Computed values

r2SCAN+rVV10 predicts that a loss peak (mostly the twist of NH2 bonded to two Si) in the infrared difference spectrum (after less before, reacting groups only, field normal to the surface, 20 cm-1 line width) of the step N-MoF5* + NH3 → N-MoF4(NH2)* + HF (earlier: MoF6 binds at N-H and loses F as HF; one surface proton had also moved) on β-Si₃N₄(0001) covered with NH₂ (6.0 nm⁻²) and NH (6.0 nm⁻²) (A_cell = 1.5 nm²) (remark: such values missed their lab check in r2SCAN+rVV10; the product may have lower forms) has a harmonic vibrational wavenumber ν̃ of 1152 cm^-1. ωB97X-D3(BJ) predicts that gaseous GaBrI (name: bromoiodogallium) has an ω_1 (harmonic, 3 modes in ascending order) of 70 cm^-1, an ω_2 (harmonic, 3 modes in ascending order) of 231 cm^-1 and an ω_3 (harmonic, 3 modes in ascending order) of 314 cm^-1. r2SCAN predicts that the fluorine–hydrogen complex (F_{O}–Hᵢ) in corundum (alumina) (charge 0, C1 symmetry, local vibrational mode: the 2nd highest of 3) has an ω_harm of 1376 cm^-1, an ω_harm (80-site cell, 1 k-point) of 1369 cm^-1 and a harmonic frequency with the defect's H replaced by D of 1012 cm^-1. r2SCAN+rVV10 predicts that the band of the umbrella of GeH3 bonded to Ge (2 modes per cell) at the reacting site after the step Ge2H6(g) → GeH3* + GeH3* (at neighbouring atoms of two dimers in one row (bare Ge and bare Ge)) on (001) face of silicon (2×1 structure, rest of the surface covered with H) (A_cell = 2.4 nm²) (remark: the product may have lower forms) has an intensity-weighted mean harmonic frequency of 778 cm^-1 and a harmonic freq. (deuterated, H → D) of 558 cm^-1. HSE06-D3(BJ) gives the band of the O-H stretch of hydrogen-bonded OH bonded to Si (the lower in wavenumber of 2 such; one mode per cell) on amorphous SiO₂ with 4.1 OH/nm² (A_cell = 1.5 nm²) (remark: such values missed their lab check in r2SCAN+rVV10; one small patch, and a learned potential made the glass) a harmonic vibrational wavenumber ν̃ of 3505 cm^-1. r2SCAN gives the nitrogen–nitrogen complex (Nᵢ–Nᵢ) in monoclinic hafnium oxide (charge 0, C1 symmetry, local vibrational mode: the only one, mainly a stretch of N-N) (remark: its lab check passed, but had no case like this) an ω_harm of 2112 cm^-1 and a harmonic LVM frequency (defect nitrogen pair as ¹⁵N¹⁵N instead of ¹⁴N¹⁴N) of 2041 cm^-1. RPBE at r2SCAN's lattice gives the beryllium–carbon complex (Be_{Ga}–C_{O}) in β-gallium oxide [#12] (charge +3, at a 6-fold site of Ga and a 4-fold site of O, C1 but nearly Cs symmetry, local vibrational mode: the highest of 3, an asymmetric O-C-O stretch) (remark: its lab check passed, but had no case like this) an ω_harm of 1338 cm^-1. PBEsol predicts that the band of the rock of CH3 bonded to C (mixed with the skeletal bend at N bonded to two C and Hf; skeletal bend at Hf bonded to Ge and three N; the 4th highest in wavenumber of 4 such; 2 modes per cell) at the reacting site after the step Ge-H* + Hf(NEtMe)4 → Ge-Hf(NEtMe)3* + HNEtMe on H-terminated Ge(100)-(2×1) (one H per dimer atom) (A_cell = 1.3 nm²) (remark: the product may have lower forms) has an intensity-weighted mean harmonic frequency of 432 cm^-1.